First-principles data

We ran DLPNO-CCSD(T)/CBS//B3LYP-D4 plus ωB97M-V/SMD solvation on HOCl-mediated oxidation of the silicon model compound Si(SiH₃)₃–H at the Si–H bond in aqueous solution (etchant conc. 1 M, single-step oxidation, 3 added explicit H₂O) (remark: this method missed its lab check) and found that its Gibbs free energy of the reactant complex relative to the separated reactants at 25 °C is 32.6 kJ/mol, its Gibbs energy of the transition state relative to the separated reactants (Si-O forms, H-O forms, Si-H breaks, O-Cl breaks and 2 H transfers, 25 °C) is 126.6 kJ/mol and its product-complex free energy at 25 °C, referenced to the free reactants is -309.5 kJ/mol.

We ran r²SCAN on a Zn atom (bonded to 3 O and 1 H; to 4 O without the defect; 1.81 Å from the defect) at an O vacancy holding one H (charge +1; as H on metal; the missing O was bonded to 4 Zn; nearest metals Zn at 2.0 Å, Zn at 2.1 Å, Zn at 2.2 Å, Zn at 2.6 Å and Zn at 3.6 Å) in amorphous In-Zn oxide (In:Zn = 1:5) (remark: not checked against measurements; a learned potential made the glass; includes a lasting rearrangement of the glass; without the cell's charged background, about 0.2 eV higher per unit of positive charge; with the core hole its sign may differ) and found that its initial-state Zn 1s core-level binding energy shift relative to the Zn average in the defect-free film is 0.74 eV and its initial-state chemical shift of the Zn 1s XPS binding energy from the same atom's defect-free value is 0.46 eV.

When the gas-phase ion-pair formation e⁻ + Al(NMe2)2 → Al(NMe2)⁺ + NMe2⁻ + e⁻ is calculated with ωB97M-V//ωB97X-D3(BJ) (remark: not checked against measurements; unsure, as CCSD(T) disagrees), the thermochemical threshold at 0 K is 9.04 eV.

We ran scalar-relativistic ωB97M-V on an isolated neutral Ge–Re atom pair (lowest state found, referenced to the free atoms) (remark: not checked against measurements) and found that its V(r = 0.35 Å) is 8288.0 eV, its V(r = 0.4 Å) is 5628.0 eV, its V(r = 0.45 Å) is 3957.5 eV, its V(r = 0.5 Å) is 2845.6 eV, its V(r = 0.6 Å) is 1495.2 eV and its V(r = 0.7 Å) is 818.9 eV.

When the reaction GeH2(g) → GeH2* (addition to dangling bonds; the Ge atom bridges the two sites) at the two atoms of one dimer (bare Ge and bare Ge) on clean Si(001)-2x1 (slab model with a 2.36 nm² lateral cell) is calculated with r²SCAN+rVV10, the ZPE correction to the reaction energy, separated reactants → product is 0.14 eV.

We ran r²SCAN+rVV10//rev-vdW-DF2 on cyclo[CH2CH2CH2CH2CHCH] adsorbed on Si-terminated Mo5Si3(110) (remark: the same calculation in rev-vdW-DF2 missed its lab check on binding energies) and found that its harmonic free energy of adsorption at 10 Pa and 200 °C is -0.23 eV, its harmonic free energy of adsorption at 10 Pa and 300 °C is 0.05 eV and its harmonic free energy of adsorption at 10 Pa and 400 °C is 0.33 eV.

When the aqueous cleavage of the Si-C bond of Si(OH)3-CH2SiH3 (a cluster model of SiC or SiCO) by acid hydrolysis with H3O⁺ (1 further explicit water, etchant at 1 mol/L, dissociative path) is calculated with PBE0-D3(BJ)/SMD//B3LYP-D4 (remark: this method missed its lab check; with so few waters the separated reactants lie too high, so the etchant seems too reactive), the Δ‡G at 25 °C (greatest increase from the reactants or any preceding local minimum) is 143.2 kJ/mol and the log10(k_Eyring/s⁻¹) per bond at 25 °C with 1 mol/L etchant is -12.3.

When the cleavage of the Si–Ge bond by aqueous OH⁻ in the SiH₂(GeH₃)-GeH₃ cluster model of SiGe (microsolvated by 3 extra waters, 1 mol/L etchant, associative route) is calculated with ωB97M-V/C-PCM//B3LYP-D4 (remark: this method missed its lab check), the Gibbs free energy of the reactant complex relative to the separated reactants at 25 °C is 40.2 kJ/mol, the ΔG_TS1 relative to the sum of the isolated reactants (Si–O bond making, T = 25 °C) is 44.1 kJ/mol, the G_rel of the 1st intermediate (adduct, T = 25 °C, referenced to separated reactants) is 13.6 kJ/mol, the ΔG of the second intermediate vs. separated reactants (bond broken, new group bound to the center, 25 °C) is 5.3 kJ/mol, the free energy of the third activated complex (H transfer) relative to the sum of the individual reactant free energies at 25 °C is 14.9 kJ/mol and the product-complex free energy at 25 °C, referenced to the free reactants is -57.4 kJ/mol.

We ran transition-state theory on r²SCAN+rVV10 on the reaction O-W(NtBu)2(NMe2)* + H2O → O-W(NtBu)2(OH)* + HNMe2 (co-reactant's ligand exchange; following O-H* + W(NtBu)2(NMe2)2 → O-W(NtBu)2(NMe2)* + HNMe2; the grafted W is bonded to one O and one OH of the surface) on amorphous InGaZnO₄ with 6.9×10¹⁴ OH/cm² (slab model with a 1.16 nm² lateral cell) (remark: this method missed its lab check on barriers; a higher saddle may lie on the way; one patch of a glass that a learned potential made) and found that its base-10 logarithm of the per-site rate (s⁻¹, per free site) of barrier crossing from the gas at 1 Torr and 200 °C is -0.1, its base-10 logarithm of the per-site rate (s⁻¹, per free site) of barrier crossing from the gas at 1 Torr and 300 °C is 0.2, its base-10 logarithm of the per-site rate (s⁻¹, per free site) of barrier crossing from the gas at 1 Torr and 400 °C is 0.4, its log10 k_ads→TS (k in s⁻¹) at 100 °C is -1.9, its log10 k_ads→TS (k in s⁻¹) at 200 °C is 1.1 and its log10 k_ads→TS (k in s⁻¹) at 300 °C is 3.0.

When an oxygen–hafnium divacancy (Va_O–Va_Hf) in ordered Hf₀.₅Zr₀.₅O₂ [No. 7] (polar orthorhombic phase, Hf and Zr in alternate (001) planes, charge -3, spin 1/2, on the O site with 2 Hf and 1 Zr at a mean 2.11 Å, about C1 symmetry, nucleus: Zr with 7 O at 2.04 to 2.28 Å, 3.55 Å from the atom with the most spin) is calculated with r²SCAN on HSE06 geometries (remark: hardly checked against measurements for such a metal; the orbital term is left out, and may be large; the isotropic part lacks core polarization; in a test radical the isotropic part was over 25% off the all-electron value), the b(⁹¹Zr) (axial hf coupling, A∥ = a + 2b) is 0.76 MHz.

When the gas-phase dissociative electron attachment e⁻ + Hf(NMe2)2(OMe) → Hf(NMe2)(OMe) + NMe2⁻ is calculated with r²SCAN-D4//ωB97X-D3(BJ) (remark: not checked against measurements), the thermochemical threshold at 0 K is 3.58 eV.

We ran r²SCAN+rVV10 on co-substituted layered hexagonal Al₀.₇₅Sc₀.₂₅N (no buckling allowed) with Zn at a cation fraction of 2.08% and O at an anion fraction of 2.08% (no applied stress, one SQS realization with cell contents Al₃₅Sc₁₂ZnN₄₇O) (remark: not checked against measurements) and found that its total energy relative to the wurtzite structure is 122.1 meV per formula unit.

We ran LAK + Boltzmann transport with a constant mean free path on Heusler Ag₂InLa (DFT-r2SCAN optimised crystal structure) (remark: the same calculation in r2SCAN missed its lab check; the lattice has imaginary phonons at 295 K in one or more functionals) and found that its low-field Hall coefficient R0 at T = 295 K is 2.51 ×10⁻¹⁰ m³/C.

When the band of the wag of SiH2 bonded to Cl and Ge (one mode per cell) at the reacting site before the step SiH2Cl* → SiH* + HCl(g) (at two bonded surface atoms (Ge-SiH2Cl and Ge-H)) on otherwise H-saturated Si(110) surface (computational cell 1.3 nm² in area) is calculated with GGA-PBEsol (remark: not checked against measurements), the IR band intensity per simulation cell (electric field along the surface normal) is 95 km/mol.

When Ru(chd) adsorbed on Ru(10-11) (chd: 1,3-cyclohexadiene) is calculated with optB88-vdW//rev-vdW-DF2 (remark: the same calculation in rev-vdW-DF2 missed its lab check), the formation energy referenced to solid Ru and gas-phase CH₄ and H₂ is 4.79 eV.

We ran r²SCAN+rVV10 on the CsCl-type RuAl(110) / one sheet of h-BN / CsCl-type RuAl(110) junction (stacking order bottom→top, 5:12:5 surface-cell matching, strains up to 1.4%, each layer's close-packed direction rotated by 5°, then 5°, relative to the one beneath, sheet aligned by its zigzag rows) (remark: the same calculation in r2SCAN missed its lab check; an idealized interface; a layer is distorted or partly rebuilt; it has moments that may be an artifact) and found that its work of adhesion (between the h-BN and the upper RuAl) is 0.86 J/m².